## Ti3MoGa2 (space group P4/mmm), Al substituting for Ga, 1 in 8
r²SCAN results
density of states within about 0.4 eV of the Fermi level: 0.638 states/eV per atom

## monoclinic Al3CuAg4 (space group P2/m)
r²SCAN results
shortest distance between two atoms: 2.690 Å

## monoclinic Bi3SbW2O12 (space group Cm)
r²SCAN results
remark: doubtful: it includes the strain energy of another functional's geometry
formation energy: -1.82 eV per atom

## In5Ga2P5As2 (space group Cm)
r²SCAN results
theoretical widest gap near the Fermi level: 0.527 eV
theoretical gap between filled and empty levels: 0.527 eV

## MnMg2Cl6, neutral vacancy on the Cl sublattice (VCl) (next to 1 Mg and 2 Mn) in a sheet, 27-atom cell
vdW-DF results
remark: doubtful
ionization potential: 4.79 eV

## CdI2-type HfTe2, Sn-on-Hf substitution (SnHf), 1 in 9
rVV10 results
density of states within about 0.4 eV of the Fermi level: 0.313 states/eV per atom

## trigonal Al2W3Zr3C4 (space group P3m1), Ta-on-Zr substitution (TaZr) (site 2 of 3), 1 in 12
r²SCAN results
lattice constant a: 3.137 Å
lattice constant c: 19.16 Å
mean distance from the doped site to its 6 nearest neighbours: 2.253 Å
change in volume per atom: -0.710 %

## HfZr5Al2N2 (space group Amm2)
PET-OMAD-S (machine-learned potential) results
shear modulus (Hill average): 76.47 GPa
Young's modulus (Hill average): 190.8 GPa
highest zone-centre vibration of the computed cell: 523.9 cm⁻¹
energy of mixing from Hf3AlN and Zr3AlN in the Cmcm structure: 1.011 meV/atom
Poisson's ratio (Hill average): 0.248
longitudinal speed of sound in a polycrystal: 5.700 km/s

## AuPtCa4, (101) slab, about 12 Å thick ({111} on the underlying cubic axes), with Mg for the outermost Ca
HSEsol+SOC results
work function: 3.78 eV

## tetragonal Al5Pd4Mn (space group P4/mmm)
GGA-PBEsol results
net magnetic moment: 0.12 μB per atom

## orthorhombic AlGa5As4Sb2 (space group Pmm2)
r²SCAN results
lattice constant a: 4.126 Å
lattice constant b: 4.127 Å
lattice constant c: 17.45 Å

## tetragonal Al4Co3Ir (space group P4/mmm), neutral vacancy on the Ir sublattice (VIr), 32-atom cell
GGA-PBEsol results
net spin moment of the cell: 0.048 μB
largest spin moment on one atom: 0.009 μB
spin polarisation near the Fermi level: 0.80 %

## monoclinic In2AgTe3I (0 1 0) surface (space group Cm), 4.4 Å film
r²SCAN results
ionization potential: 5.31 eV

## tetragonal AuZrGe2 (space group P4/mmm), Li-on-Au substitution (LiAu), 1 in 8
HSE12s results
density of states within about 0.4 eV of the Fermi level: 0.341 states/eV per atom

## LaCuSe2 (space group P21/c), P substituting for Se (3-fold site), 1 in 16
r2SCAN+D3(BJ) results
remark: doubtful: it includes the strain energy of another functional's geometry
substitution energy: 1.65 eV

## orthorhombic ZrPdCoSi2 (space group F222)
GGA-PBEsol results
volume: 14.3 Å³ per atom